Computed values

TaRuCN [Pmm2], at 4 gigapascals
functional: PBE
lattice constant a: 2.840 Å
lattice constant b: 2.854 Å
lattice constant c: 5.208 Å
density: 12.12 g/cm³
mean distance to the nearest neighbour: 2.145 Å
mean distance from the Ru site to its 6 nearest neighbours: 2.256 Å

KLaHfTiO6 [Pmm2], +1.2% biaxial strain in the (100) plane
functional: PBEsol
lattice constant a: 3.961 Å
lattice constant b: 16.13 Å
lattice constant c: 4.081 Å
density: 6.375 g/cm³
mean distance to the nearest neighbour: 2.098 Å
shortest distance from O to its first shell of neighbours: 1.836 Å

La2Se2HI [Pmm2]
functional: PBEsol
lattice constant a: 4.005 Å
lattice constant b: 4.097 Å
lattice constant c: 9.655 Å
density: 5.908 g/cm³
mean distance to the nearest neighbour: 2.684 Å
shortest distance from La to its first shell of neighbours: 2.255 Å

Sn2Ge2Se3Te [Pm], -0.8% uniaxial strain along [010]
functional: rev-vdW-DF2
lattice constant a: 4.667 Å
lattice constant b: 4.054 Å
lattice constant c: 11.34 Å
density: 5.785 g/cm³
mean distance to the nearest neighbour: 2.712 Å
shortest distance from Sn to its first shell of neighbours: 2.790 Å

Cd4S3Se [P-43m]
functional: PBE
lattice constant a: 5.999 Å
density: 4.806 g/cm³
mean distance to the nearest neighbour: 2.588 Å
shortest distance from Cd to its first shell of neighbours: 2.578 Å
longest distance from Cd to its first shell of neighbours: 2.659 Å

SnSi3 [R3m]
functional: PBEsol
lattice constant a: 4.035 Å
lattice constant c: 19.86 Å
density: 3.612 g/cm³
mean distance to the nearest neighbour: 2.411 Å
shortest distance from Si to its first shell of neighbours: 2.343 Å
longest distance from Si to its first shell of neighbours: 2.594 Å

cubic CsTlCl3 [Fm-3m]
functional: LDA
lattice constant a: 10.81 Å
density: 4.663 g/cm³
mean distance to the nearest neighbour: 2.852 Å

Cu3In [P-3m1], at 6 GPa
functional: LDA
lattice constant a: 2.751 Å
lattice constant c: 8.090 Å
density: 9.565 g/cm³
mean distance to the nearest neighbour: 2.503 Å
shortest distance from Cu to its first shell of neighbours: 2.431 Å
longest distance from Cu to its first shell of neighbours: 2.751 Å

Ta2NbPN2 [Pm]
functional: PBEsol
lattice constant a: 5.511 Å
lattice constant b: 2.971 Å
lattice constant c: 5.536 Å
density: 10.84 g/cm³
mean distance to the nearest neighbour: 2.139 Å
β of the conventional cell: 119.7 °

Sn3Ge8Si3 [Cm], +2.25% uniaxial strain parallel to [001]
functional: PBE
lattice constant a: 13.74 Å
lattice constant b: 4.118 Å
lattice constant c: 12.82 Å
density: 4.708 g/cm³
mean distance to the nearest neighbour: 2.503 Å
shortest distance from Sn to its first shell of neighbours: 2.596 Å

MgHgZnTe3 [Imm2]
functional: PBEsol
lattice constant a: 4.463 Å
lattice constant b: 4.481 Å
lattice constant c: 19.07 Å
density: 5.862 g/cm³
mean distance to the nearest neighbour: 2.716 Å
shortest distance from Zn to its first shell of neighbours: 2.650 Å

ZrTi3Ge4Si4 [C2], +0.5% uniaxial strain parallel to [001]
functional: r2SCAN
lattice constant a: 8.533 Å
lattice constant b: 4.987 Å
lattice constant c: 8.801 Å
density: 5.654 g/cm³
mean distance to the nearest neighbour: 2.589 Å
shortest distance from Ti to its first shell of neighbours: 2.597 Å